First-principles data

Formula & Case & Method & Remark & Result \\
\hline
ZnO(0001) (wurtzite, hydroxylated, 5.6 bridging OH/nm²) & surface O atom (bonded to Zn, and to Ga of the adsorbate; accepting an H bond from O; 0.6 Å above the adsorbate-free surface's top heavy atom) beside the adsorbed product of the step O-Ga(NMe2)2* + H2O → O-Ga(NMe2)(OH)* + HNMe2 (earlier: Ga(NMe2)3 monomer binds at O-H and loses NMe2 as HNMe2), areal coverage of 0.92 per square nanometer & HSE06 ΔSCF on r2SCAN+rVV10 geometries & its lab check passed, but had no case like this; the slab has an unscreened polarization field; the slab's own field lowers the top's lines by roughly 0.2 eV against the substrate's; the product may have lower forms & BE(O 1s) relative to E$_{vac}$ of the surface prior to adsorption (single-line experimental calibration) 532.00 eV; O 1s core-level shift with respect to the substrate line -1.11 eV \\
hydroxylated m-HfO$_2$($\bar{1}$11) with terminal and bridging OH coverages of 2.3 and 2.3 nm⁻² & surface O atom (bonded to 3 Hf, and to Ti of the adsorbate; 1.1 Å below the adsorbate-free surface's top heavy atom) beside the adsorbed product of the step O-H* + O-Ti(OiPr)3* → (O)2Ti(OiPr)2* + iPrOH (earlier: Ti(OiPr)4 binds at O-H and loses OiPr as iPrOH), areal coverage of 0.76 per square nanometer & r2SCAN ΔSCF on r2SCAN+rVV10 geometries & its lab check passed, but had no case like this; the product may have lower forms & BE(O 1s) relative to E$_{vac}$ of the surface prior to adsorption (single-line experimental calibration) 535.18 eV; O 1s core-level shift with respect to the substrate line -0.02 eV; initial-state contribution to the O 1s core-level shift relative to the substrate peak 0.05 eV; final-state term of ΔE$_B$(O 1s) relative to the substrate peak -0.07 eV \\
bare Mo(110) surface & O atom (bonded to C, and to 2 Mo of the surface; one of 2 alike) of intact adsorbed Cr(CO)6, areal coverage of 0.89 per square nanometer & RPBE ΔSCF on r2SCAN+rVV10 geometries & its lab check passed, but had no case like this & binding energy of the O 1s photoemission line (zero at the Fermi level, calibrated using one measured line) 531.33 eV \\
α-cristobalite SiO$_2$(101) surface with 4.9 single silanol groups per nm² & surface O atom (bonded to Si, and to Ta of the adsorbate; 0.1 Å above the adsorbate-free surface's top heavy atom) beside the adsorbed product of the step O-Ta(NMe2)4* + O3 → O-Ta(NMe2)3(NMeCH2-OOOH)* (earlier: Ta(NMe2)5 binds at O-H and loses NMe2 as HNMe2), areal coverage of 0.61 per square nanometer & HSE06 ΔSCF on r2SCAN+rVV10 geometries & its lab check passed, but had no case like this; the product may have lower forms & BE(O 1s) relative to E$_{vac}$ of the surface prior to adsorption (single-line experimental calibration) 536.22 eV; O 1s core-level shift with respect to the substrate line -1.73 eV \\